[r2SCAN molecular dynamics] amorphous SiO2 with Si-CH3 at a density of 4.1 nm⁻², one impact of a neutral 25 eV Kr atom, θ = 0°, aim point 0.1 Å from the topmost Si atom, impact parameters 1.28 Å to H at 1.7 Å above the top and 1.40 Å to C at 0.8 Å above the top, T = 0 K (remark: the total energy wasn't well conserved; one trajectory, not a mean; a learned potential made the glass): energy of the most energetic O recoil in the target = 3.83 eV, energy of the most energetic Si recoil in the target = 3.70 eV, energy of the most energetic C recoil in the target = 2.73 eV, energy of the most energetic H recoil in the target = 0.81 eV